First-principles data

formula  system  functional  remark  most stable defect charge state with the Fermi energy at the top of the silicon valence band [e]  most stable charge state for a Fermi level at the Si conduction-band edge [e]
SiO2 on Si(001) under 1.5% biaxial compression  Si dangling bond (backed by three Si, a centre of the Pb family) near the interface, 0.9 Å into the Si from interface 1  TASK  one site in one model; shallow levels aren't counted  0.00  -1
interstitial H near the interface of HfO2/SiO2 on Si(001)  1.0 Å into the Si from interface 1, the upper (001) face of Si against SiO2, bonded to 2 Si at charge +1, bonded to 1 Si at charge -1  HISS  one site in one model; shallow levels aren't counted; probably a metastable form; its depth differs with its charge  1  -1